First-principles data

ZrTeS₄ (C2/m, #12), isolated sheet, 2L by rVV10 -> hole mass (harmonic mean over directions) 0.259 m_e
GaYN₂ (P3₁21, #152) by SOGGA -> hole mass (harmonic mean over directions) 2.406 m_e
CdPbBr₂I₂ (C2/m, #12), isolated sheet, 2L by HSE06+D3(BJ) (remark: doubtful) -> hole mass (harmonic mean over directions) 0.722 m_e
BiRh₂PS₂ (P2₁, #4) by WC -> hole mass (harmonic mean over directions) 0.463 m_e, median energy of the optical transitions 2.431 eV